Computed values

r²SCAN predicts that K on La's site in hexagonal La2O3 (space group P-3m1) has a Bader charge of the K atom (defect charge 0) of 0.80 e and a Bader charge of the K atom (defect charge -2) of 0.80 e.